Task: estimate the r2SCAN with HSE06 band edges result for a substitutional nickel impurity at the indium site (Ni_In) in ordered In₀.₂₅Al₀.₇₅P (P4̄3m) (optimal growth conditions for forming the defect).
Answer: energy of defect formation with the Fermi level at the gap centre 1.85 eV

Q: What does hybrid DFT (HSE06) give for S vacancy in La3CoWO6S3 (P63/m) (remark: further charges may be stable)?
A: The E(+/2+) - E_VBM is 0.03 eV, the E_CBM - E(+/2+) is 1.95 eV, the E(0/+) - E_VBM is 0.71 eV and the donor ionization energy (0/+) is 1.26 eV.

Q: What does DFT (r2SCAN) give for Co1 Pd2 Sc5 (Pbam)?
A: The Curie–Weiss temperature is 80 K.

Task: estimate the r2SCAN+rVV10 result for Cs3NaAu2As2 (Pm).
Answer: principal EFG component Vzz at the Au site -52.0 ×10²¹ V/m² and ηQ(Au) 0.12

Task: estimate the r2SCAN with HSE06 band edges result for La on Ba's site in BaMg(CO3)2 (R-3c) (remark: further charges may be stable).
Answer: E(-/+) - E_VBM 4.74 eV, E_CBM - E(-/+) 1.54 eV and E_CBM - E(3-/-) 0.51 eV

Q: What does r2SCAN + SOC give for holes in the valence band of Cd1 Hg1 O1 Se1 (Pca2₁) (remark: The undoped crystal's own electrons and holes change the coefficient by 10 μV/K or more up to 10²⁰ per cm³ at 300 K, up to 10²¹ at 600 K and up to 10²¹ at 900 K, and the second set's often at heavier doping and lower temperature too. Those values, of which some even have their sign reversed, hang on the overlap, and on giving electrons and holes the same relaxation time. r2SCAN can close a real gap)?
A: The Seebeck coefficient S at T = 900 K and doping concentration 1e+20 cm⁻³ is 1 μV/K.

Task: estimate the DFT (r2SCAN) result for iridium-193 Mössbauer spectra of Au1 Ir2 Ti3 (P4/mmm).
Answer: Mössbauer quadrupole splitting of iridium 0.76 mm/s, principal EFG component Vzz at the Ir site 4.92 ×10²¹ V/m² and ηQ(Ir) 0.00

Task: estimate the DFT (r2SCAN) result for Ir1 Li2 O3 (P1̄).
Answer: VB1–VB2 splitting 0.36 eV

Q: What does r2SCAN+rVV10 give for Cl8 Hg2 Na1 Tl1 (P1̄)?
A: The principal EFG component Vzz at the Hg site is -43.0 ×10²¹ V/m², the ηQ(Hg) is 0.16, the magnitude of the Hg quadrupole coupling constant is 402 MHz and the position of the highest-frequency peak in the mercury NQR spectrum is 202 MHz.

Q: What does r2SCAN+U shifted to the HSE06 gap give for Li2FeBr4 (Cmmm)?
A: The energy at which direct absorption first reaches 1 per micrometre is 3.92 eV, the computed absorption onset relative to the band gap is 0.05 eV, the energy at which direct absorption first reaches 10 per micrometre is 4.78 eV and the maximum theoretical PV efficiency for a 0.5-micrometer-thick absorber (direct absorption only) is 0.1 %.

Q: What does r2SCAN+rVV10 give for C₄H₄Li₂O₆ (C222₁) (T = 300 K)?
A: The phonon thermal conductivity is 3.5 W/m-K, the lattice thermal conductivity κ_pure of isotopically pure material is 3.5 W/m-K, the lattice thermal conductivity at a grain size of 100 nm is 2.8 W/m-K, the lattice thermal diffusivity is 1.7 mm²/s and the heat-capacity-weighted anharmonic phonon linewidth as a percentage of frequency is 2.1.

Task: estimate the DFT (r2SCAN) result for La1 Ni2 Pt1 (R3̄m).
Answer: principal EFG component Vzz at the La site -7.38 ×10²¹ V/m², magnitude of the La quadrupole coupling constant 36.8 MHz and position of the highest-frequency peak in the lanthanum NQR spectrum 7.88 MHz

Q: What does r2SCAN+rVV10 give for osmium-189 Mössbauer spectra of orthorhombic OsF₆?
A: The signed quadrupole coupling constant (QCC) of Os is -23.14 mm/s, the principal EFG component Vzz at the Os site is -32.5 ×10²¹ V/m² and the ηQ(Os) is 0.71.

Task: estimate the r2SCAN+rVV10 result for BiMnIn2S6 (P21/m).
Answer: heat capacity at 50 K and constant volume 73 J/(mol K), heat capacity at 100 K and constant volume 143 J/(mol K), heat capacity at 200 K and constant volume 209 J/(mol K), heat capacity at 298 K and constant volume 229 J/(mol K), heat capacity at 600 K and constant volume 244 J/(mol K) and heat capacity at 1000 K and constant volume 248 J/(mol K)

Q: What does DFT (r2SCAN) give for kappa-Al₂O₃?
A: The Frohlich coupling strength for holes is 8.88.

Task: estimate the r2SCAN+U+rVV10 result for Br8 Fe2 Os1 (C2/m).
Answer: principal EFG component Vzz at the Os site 37.6 ×10²¹ V/m², ηQ(Os) 0.08, magnitude of the Os quadrupole coupling constant 783 MHz and position of the highest-frequency peak in the osmium NQR spectrum 392 MHz